compound, symmetry, system, functional, remark, result
SrCaAg2Ga2, P-3m1, -, HSE06, without LO-TO splitting, highest-frequency Γ mode without LO–TO splitting 190 cm-1
Al3InS6, Cm, +1% biaxial strain parallel to (001), CAM-B3LYP, -, computed band gap 6.3 eV
BrCl3CsOV, P1, +1% biaxial strain parallel to (100), PBEsol, doubtful, average high-frequency dielectric constant 3.664; n∞ (orientational average) 1.914
Y2Ga2AlN5, R-3m, -, PBEsol, -, me* 0.33 mₑ
Ag2S3Si, Cmc21, -, r2SCAN+D3(BJ)-ATM, -, softest optical mode frequency at q = 0 (negative if unstable) 22.49 cm-1; average high-frequency dielectric constant 6.239; n∞ (orientational average) 2.498
CoIrMoW, Pmmm, +2.4% biaxial strain parallel to (001), HISS, -, density of states within about 0.2 eV of the Fermi energy 0.348 states/eV per atom; average Fermi velocity 8.192 10⁵ m/s; E_strain 30.23 meV/atom; ⟨σ∥⟩ (tension positive) 14.59 GPa
CsK2P, Fm-3m, -, LDA, -, G_VRH 11.07 GPa; E_VRH 28.27 GPa; elastic modulus C11 33.40 GPa; elastic modulus C12 14.95 GPa; elastic modulus C44 12.51 GPa
CsK2O4Rb, C2, -, SCAN+rVV10, -, "energy of mixing ΔE_mix (reference states: CsKO2 and RbKO2, both in space group C2/c) 2.044 meV/atom"
WMnFeAl, F-43m, -, HSE06, -, bulk modulus B 274 GPa
In2Zn, I4/mcm, -, PBEsol, without LO-TO splitting, highest-frequency Γ mode without LO–TO splitting 160 cm-1
Mo3S3Se2Te, P3m1, -, rVV10, -, G_VRH 31.16 GPa; E_VRH 77.95 GPa; elastic modulus C11 170.9 GPa; elastic modulus C12 43.30 GPa; elastic modulus C13 18.32 GPa; elastic modulus C33 51.98 GPa
Al2CdSe6Zn2, P1, -, v2-sregTM, -, me* 0.17 mₑ